Calculated properties

We ran r2SCAN on MnCoSi (P6̄2m) and found that its total magnetic moment per atom is 1.43 μB/atom.
We ran HSE06 on Cs2C2 (P-62m) and found that its theoretical VBM–CBM gap is 4.11 eV.
We ran r2SCAN on La₃Rh₂Pt (Pnma) and found that its heat of formation is -0.93 eV/atom.
When Sr₂Ca₂Cu₂Fe₂O₉ (P4/mmm) is calculated with r²SCAN+U, the max. atomic moment is 3.73 Bohr magnetons, the magnetization is 0.00 T and the energy advantage of parallel spin alignment over the best alternative arrangement is -329 meV per magnetic atom.
We ran r²SCAN+rVV10 on WAsO₄ (Pmc2₁) and found that its ρ_calc is 5.88 g/cm^3, its E_compound − E_competing phases is 85 meV/atom and its cohesion energy is 5.64 eV/atom.
When CrSn₂O₆ (Pca2₁) is calculated with r²SCAN+U+rVV10, the heat of formation is -1.98 eV/atom.
We ran r2SCAN on Sc3O4 (P-1) (remark: the magnetic order is undecided) and found that its max. atomic moment is 0.07 Bohr magnetons and its magnetization is 0.00 T.
We ran r2SCAN on Ba₃V₄Ag₃ (C2/m) and found that its ρ_calc is 5.74 g/cm^3, its E_compound − E_competing phases is 61 meV/atom, its cohesion energy is 3.44 eV/atom and its electronic density of states at the Fermi level N(E_F) is 0.83 per eV per atom.
We ran r2SCAN on MnFeGe (P3̄m1) and found that its K_0 is 97 GPa.
When Cs₂Ba₂Te₃ (I4/mmm) is calculated with r2SCAN, the volume per atom is 56.9 Å³/atom.
When Ta₂₀Os₇Au₃ (Amm2) is calculated with r2SCAN, the heat of formation is -0.28 eV/atom.
We ran r²SCAN+rVV10 on H₄Si₉O₁₆ (I4̄) and found that its total magnetic moment per atom is 0.00 μB/atom.
We ran r2SCAN on V₆Fe₁₂Ga₅Ge (Pmmm) and found that its K_0 is 160 GPa.
We ran AMSET (on r²SCAN's bands) on LISe (LiInSe₂) (Pmc2₁) and found that its electron mobility in the cell is 146.4 cm²/Vs and its hole mobility in the cell is 14.6 cm²/Vs.
We ran r²SCAN0 on Li₂BaCl₄ (I422) and found that its heat of formation is -2.45 eV/atom.
We ran PBEsol on Ta₃Mn₃C (Fd3̄m) and found that its ρ_calc is 13.30 g/cm^3, its E_compound − E_competing phases is 17 meV/atom and its electronic density of states at the Fermi level N(E_F) is 0.75 per eV per atom.